When C15 HfFe2 (space group Fd-3m) is calculated with HSE06, the density of states within about 0.2 eV of the Fermi level is 0.229 states/eV per atom, the spin polarisation near the Fermi level is 70.86 %, the shear modulus (Hill average) is 94.32 GPa, the Young's modulus (Hill average) is 232.4 GPa, the elastic constant C11 is 260.9 GPa and the elastic constant C12 is 86.27 GPa.
When strontium indium oxide (Sr6In2O) (space group Fm-3m, no. 225) is calculated with HSE06, the density of states within about 0.2 eV of the Fermi level is 1.008 states/eV per atom, the elastic constant C11 is 19.90 GPa, the elastic constant C12 is 31.03 GPa and the elastic constant C44 is 23.23 GPa.
We ran N12 on MnPt7 (space group I4/mmm) and found that its density of states within about 0.2 eV of the Fermi level is 1.154 states/eV per atom, its spin polarisation near the Fermi level is 21.22 % and its largest spin moment on one atom is 3.569 μB.
We ran WC on CuCN2 (space group P63/mmc, no. 194) and found that its density of states within about 0.2 eV of the Fermi level is 0.716 states/eV per atom.
When NbMo8 intermetallic (space group I4/mmm, no. 139) is calculated with vdW-DF2, the density of states within about 0.2 eV of the Fermi level is 0.585 states/eV per atom.
When CaLaZn intermetallic (space group I4mm, no. 107) is calculated with TM, the density of states within about 0.2 eV of the Fermi level is 0.937 states/eV per atom and the mean Fermi velocity is 2.583 10⁵ m/s.
We ran PBEsol on gadolinium manganese silicide (GdMnSi) (space group P4/nmm, no. 129) (+0.5% biaxial strain in the (100) plane) and found that its density of states within about 0.2 eV of the Fermi level is 0.653 states/eV per atom, its spin polarisation near the Fermi level is -2.19 %, its largest spin moment on one atom is 6.907 μB, its energy relative to the unstrained cell is 0.264 meV/atom and its mean in-plane stress, positive in tension is 0.591 GPa.
We ran r2SCAN+SOC on Y2CuZn4Ga3 intermetallic (space group P-4m2, no. 115) (+2% biaxial strain in the (100) plane) and found that its density of states within about 0.2 eV of the Fermi level is 0.341 states/eV per atom, its energy relative to the unstrained cell is 7.633 meV/atom and its mean in-plane stress, positive in tension is 3.178 GPa.